r²SCAN+rVV10 run on N2O adsorbed on the clean W(110) surface, coverage 0.88 per nm², reacted: split into N2 (on W) and O (on W), 1 N-O bond opened (remark: this method missed its lab check; other products may be lower) finished: energy change on reactive adsorption of the gas-phase molecule (negative if exothermic) = -6.78 eV